Calculated properties

With PBE+D3, we obtain for a slab model of the (0001) surface of trigermanium tetranitride (slab thickness of about 8 Å) an E_vac − E_VBM of 5.8 eV.
With GGA-PBE, we obtain for a (010) slab of SiGe (Imm2) (H-terminated 7.9 Å slab) an E_vac − E_VBM of 4.6 eV.
Calculations on a (110) slab of diamond cubic elemental silicon (H-terminated 15.4 Å slab) with revTPSS yield an E_vac − E_VBM of 4.7 eV.
Calculations on the (100) surface of In3PAsSb (Imm2) (11.1 Å film) with r²SCAN yield an E_vac − E_VBM of 4.9 eV.
With PBE+D3(BJ), we obtain for the (11-20) surface of MgZn2O3 (P3m1) (4.9 Å film) an E_vac − E_VBM of 5.7 eV.
With GGA-PBEsol, we obtain for a (110) slab of thortveitite-type indium pyrosilicate (film 15.7 angstroms in thickness) an E_vac − E_VBM of 7.2 eV.
Calculations on a (11-20) slab of InGa2As2Sb (P3m1) (film 6.4 angstroms in thickness) with GGA-PBEsol yield an E_vac − E_VBM of 4.8 eV.
Calculations on a two-dimensional structure of Ge2SeTe (P21/m) (N = 2 layers) with LDA+SOC (remark: doubtful: the cells may differ in a second way, such as a distortion that only some of them made, so their differences needn't come from the stated change) yield an E_vac − E_VBM of 4.5 eV.